DFT results

orthorhombic Hf4CN3 (Cmmm), on the lattice of Ti4CN3
functional: r2SCAN
electron-phonon resistivity at 300 K: 6.8 μΩ-cm

orthorhombic BaSrPd2Al4 intermetallic (Amm2)
functional: r2SCAN
electron-phonon resistivity at 300 K: 27.0 μΩ-cm

rhombohedral LuZrPSe (R3m), on the lattice of ScZrPSe
functional: r2SCAN
electron-phonon resistivity at 300 K: 47.8 μΩ-cm

tetragonal Mg2TaIn intermetallic (P4/mmm)
functional: PBEsol
electron-phonon resistivity at 300 K: 11.6 μΩ-cm

hexagonal Cu3Ni intermetallic (P63/mmc)
functional: PBEsol
electron-phonon resistivity at 300 K: 3.4 μΩ-cm
observed: Cu0.75Ni0.25 (alloy, Fm-3m): resistivity 30.6 μΩ cm (polycrystal, 293 K, annealed, nominal composition)

V2AlO (P63/mmc)
functional: r2SCAN
electron-phonon resistivity at 300 K: 59.0 μΩ-cm

tetragonal ScPt6Zn intermetallic (P4/mmm)
functional: PBEsol
electron-phonon resistivity at 300 K: 15.9 μΩ-cm

trigonal Mg6Rh2Pd intermetallic (P-3m1)
functional: r2SCAN
electron-phonon resistivity at 300 K: 6.8 μΩ-cm

monoclinic Ti6C5 (titanium carbide) (C2/m)
functional: r2SCAN
electron-phonon resistivity at 300 K: 16.3 μΩ-cm

TaTi3Si4 (Pm)
functional: PBEsol
electron-phonon resistivity at 300 K: 29.9 μΩ-cm

tetragonal TiVAl2 intermetallic (I4/mmm)
functional: r2SCAN
electron-phonon resistivity at 300 K: 19.0 μΩ-cm

hexagonal Pt3Cu intermetallic (P63/mmc)
functional: PBEsol
electron-phonon resistivity at 300 K: 11.8 μΩ-cm